tetragonal RhPdPt2 (P4/mmm, no. 123) was studied in PBE, where its density equals 16.45 g/cm³, its energy above competing phases equals 30 meV/atom, its cohesive energy equals 5.12 eV/atom and its states at Fermi level equals 1.99 per eV per atom.
MgTi2O4 (Fd-3m) was studied in r2SCAN, where its density equals 4.01 g/cm³, its cohesive energy equals 6.30 eV/atom and its states at Fermi level equals 0.48 per eV per atom. Experiment gives it a density of 4.05 g/cm³ (spinel, pycnometry).
Within r2SCAN, trigonal SrZn2Sb2 (P-3m1, no. 164) is found to have a density of 5.63 g/cm³, an energy above competing phases of -42 meV/atom, a cohesive energy of 2.57 eV/atom and a states at Fermi level of 0.01 per eV per atom.
Within r2SCAN, Li2CaBeN2 (P21) is found to have a density of 2.31 g/cm³ and a cohesive energy of 3.88 eV/atom.
Within r2SCAN, orthorhombic W3NiB3H (Cmcm, no. 63) is found to have a density of 14.29 g/cm³, an energy above competing phases of 200 meV/atom, a cohesive energy of 6.37 eV/atom and a states at Fermi level of 0.38 per eV per atom.
Within r2SCAN, monoclinic V2O5 (Cc, no. 9) is found to have a density of 2.27 g/cm³, an energy above competing phases of 42 meV/atom and a cohesive energy of 5.80 eV/atom. Experimentally, V2O5 (Pmmn) has a density of 3.357 g/cm³ and a cohesive energy of 5.6292 eV per atom (0 K).
Within r2SCAN+rVV10, monoclinic K2CaHfSe4 (P2/m, no. 10) is found to have a density of 4.66 g/cm³, an energy above competing phases of 4 meV/atom and a cohesive energy of 4.45 eV/atom.
Within r2SCAN+U, tetragonal K2MoBr6 (I4/m, no. 87) is found to have a density of 3.78 g/cm³ and an energy above competing phases of 1 meV/atom.
Within r2SCAN+rVV10, orthorhombic AgTaI6 (C222_1, no. 20) is found to have a density of 5.79 g/cm³, an energy above competing phases of 44 meV/atom and a cohesive energy of 2.95 eV/atom.
monoclinic Ca3AgRuO6 (C2/c, no. 15) was studied in r2SCAN, where its density equals 4.92 g/cm³, its energy above competing phases equals 74 meV/atom and its cohesive energy equals 5.10 eV/atom.
cubic CaNi3Mn4O12 (Im-3, no. 204) was studied in r2SCAN, where its density equals 5.60 g/cm³, its energy above competing phases equals 91 meV/atom and its cohesive energy equals 5.03 eV/atom.
Within r2SCAN, tetragonal CoNiAl2 (P4/mmm, no. 123) is found to have a density of 6.11 g/cm³, an energy above competing phases of -11 meV/atom, a cohesive energy of 4.76 eV/atom and a states at Fermi level of 0.25 per eV per atom.
Within r2SCAN, Li2CuRe3O12 (I422) is found to have a density of 2.18 g/cm³, an energy above competing phases of 35 meV/atom and a cohesive energy of 5.32 eV/atom.
orthorhombic LaFe2PN (Cmcm, no. 63) was studied in r2SCAN, where its density equals 6.77 g/cm³, its cohesive energy equals 5.20 eV/atom and its states at Fermi level equals 0.44 per eV per atom.
Within r2SCAN, testibiopalladite (PdSbTe) is found to have a density of 8.19 g/cm³, an energy above competing phases of -34 meV/atom, a cohesive energy of 3.35 eV/atom and a states at Fermi level of 0.44 per eV per atom.
Within r2SCAN, FeCo2ZnC (C2/m) is found to have a density of 7.68 g/cm³, an energy above competing phases of 203 meV/atom, a cohesive energy of 4.54 eV/atom and a states at Fermi level of 0.33 per eV per atom.